Calculated properties

Q: What does r2SCAN shifted to the HSE06 gap give for F₆KSr₂ (space group Immm)?
A: The static index of refraction (electronic only) is 1.45, the electronic contribution to the dielectric constant is 2.10, the refractive index at 589 nm is 1.47, the birefringence in the long-wavelength limit is 0.133, the birefringence value (Δn) at λ = 589 nm is 0.153 and the ν_d is 27.